Calculated properties

According to vdW-DF, a N dopant on an O site in scheelite-type calcium molybdate (space group #88) (6.25% N-doped) has a net spin magnetisation per cell of 1 Bohr magnetons and a largest local spin magnetic moment μ_spin of 0.635 Bohr magnetons.
At the SCAN+rVV10 level, a neutral As vacancy (site 2 of 4) in Ga2AlAs2Sb (space group #6) (supercell of 24 atoms) (remark: doubtful: the moment doesn't fit the electron count, so bands are partly filled on this k-mesh) shows a net spin magnetisation per cell of 0.629 Bohr magnetons and a largest local spin magnetic moment μ_spin of 0.047 Bohr magnetons.